{"formula": "Si3H8 adsorbed on the (010) surface of ScSi with mixed Sc/Si termination (lattice parameters c < a < b)", "xc": "optB88-vdW//rev-vdW-DF2", "remark": "the same calculation in rev-vdW-DF2 missed its lab check on binding energies; some starts fell apart, so it may be short-lived", "Gibbs adsorption energy within the harmonic approximation at 200 °C and 10 Pa [eV]": -0.77, "Gibbs adsorption energy within the harmonic approximation at 300 °C and 10 Pa [eV]": -0.45, "Gibbs adsorption energy within the harmonic approximation at 400 °C and 10 Pa [eV]": -0.13}
{"formula": "gaseous Ta(NtBu)", "case": "name: (tert-butylimido)tantalum", "xc": "ωB97M-V without VV10//ωB97X-D3(BJ)", "dipole moment μ [D]": 0.40}
{"formula": "rutile-based superlattice of TiO2 and HfO2 layered parallel to the (001) plane", "case": "3 and 3 cation planes in turn, stress-free, space group Pm, the ideal rutile cell's axes a ≤ b, single domain at 0 K and fixed strain", "xc": "r2SCAN+rVV10 with PBEsol's Born charges and ε∞", "remark": "this method missed its lab check; functionals give different space groups; the cell is polar, so this may be a frozen ferroelectric's response; undoped rutile TiO2 comes out much too soft", "secant permittivity along the layer normal between ±1 MV/cm": 62.4, "field-induced out-of-plane polarization at 1 MV/cm [μC/cm2]": 5.44, "volumetric energy density on charging to 1 MV cm⁻¹ perpendicular to the layer planes [J/cm³]": 2.69}
{"formula": "hydroxylated α-Al2O3(1-102), with 4.1 terminal OH and 4.1 bridging OH per nm²", "case": "etch step *Al + *OH + HBr(g) → *Al-Br + H2O(g) (HBr turning OH into H2O), 1.22 nm² supercell", "xc": "r2SCAN+rVV10", "zero-point vibrational energy correction to the overall reaction energy, separated reactants to separated products [eV]": 0.06}